First-principles data

We ran HSE06 ΔSCF on r²SCAN+rVV10 geometries on a surface Hf atom (bonded to 5 O, and to O of the adsorbate; 0.9 Å below the adsorbate-free surface's top heavy atom) beside intact adsorbed hexafluoroacetylacetone (enol) on bare (001) surface of monoclinic HfO<sub>2</sub> (adsorbed at an areal density of 0.95/nm²) (remark: its lab check passed, but had no case like this; the surface is metastable, as it has a lower form; at best metastable, as a reacted form is lower; a bond of the surface opens; less sure for a transition metal in a compound) and found that its XPS chemical shift of Hf 4f7/2 from the substrate component is 0.15 eV.